With LAK on r²SCAN geometries, we obtain for a Ga atom (neighbours O at 1.79, 1.85 and 1.93 Å; nearest metal Zn at 2.92 Å; 1.85 Å from the defect) with the most spin in its sphere at an O vacancy (charge +1; the missing O was bonded to 1 In and 2 Ga; nearest metals Ga at 1.9 Å, In at 2.2 Å, Ga at 2.6 Å, Zn at 3.2 Å and Zn at 3.3 Å) in amorphous InGaZnO4 of low density (4.75 g/cm³) (remark: a learned potential made the glass; this form is never the stable one in HSE06) a local s spin magnetization inside the PAW sphere of 0.059 electrons, a np↑ − np↓ within the atomic PAW sphere of 0.068 electrons and an atomic d spin population ρd within the PAW radius of 0.012 electrons.
With r2SCAN, we obtain for an In atom (neighbours O at 2.08, 2.10, 2.11, 2.11 and 2.32 Å; nearest metal Ga at 3.02 Å; 2.17 Å from the defect) at an O vacancy (charge +1; the missing O was bonded to 4 In; nearest metals In at 2.2 Å, In at 2.3 Å, In at 2.3 Å, Ga at 3.3 Å and Ga at 3.6 Å) in amorphous In-Ga oxide (In:Ga = 1:2) (remark: a learned potential made the glass; it may ionize in a larger cell; this form is never the stable one in HSE06) a local s spin magnetization inside the PAW sphere of 0.012 electrons, a np↑ − np↓ within the atomic PAW sphere of 0.002 electrons and an atomic d spin population ρd within the PAW radius of 0.001 electrons.
Calculations on a Zn atom (neighbours O at 1.89, 1.92, 2.13 and 2.14 Å; H at 1.93 Å; nearest metal Ga at 2.88 Å; 1.93 Å from the defect) at interstitial H (charge 0; as H on metal; nearest metals Zn at 1.8 Å, Zn at 1.9 Å, Zn at 2.8 Å, Zn at 3.1 Å and Ga at 3.3 Å) in amorphous oxide of Ga and Zn in the atomic ratio 2:1 with LAK on r²SCAN geometries (remark: a learned potential made the glass; this form is never the stable one in HSE06) yield a local s spin magnetization inside the PAW sphere of -0.010 electrons, a np↑ − np↓ within the atomic PAW sphere of -0.002 electrons and an atomic d spin population ρd within the PAW radius of 0.035 electrons.
With r2SCAN, we obtain for an O atom (neighbours Ga at 1.90 Å (which has 3 O), Zn at 2.00 Å (4 O), Zn at 2.04 Å (5 O), Zn at 2.04 Å (4 O); 2.76 Å from the defect) at an O vacancy (charge +1; the missing O was bonded to 1 Ga and 3 Zn; nearest metals Ga at 1.6 Å, Zn at 2.0 Å, Zn at 2.0 Å, Zn at 2.6 Å and Zn at 3.5 Å) in a-In–Ga–Zn–O with cation ratio In:Ga:Zn = 1:3:6 (remark: a learned potential made the glass; this form is never the stable one in HSE06) a local s spin magnetization inside the PAW sphere of 0.005 electrons and a np↑ − np↓ within the atomic PAW sphere of 0.046 electrons.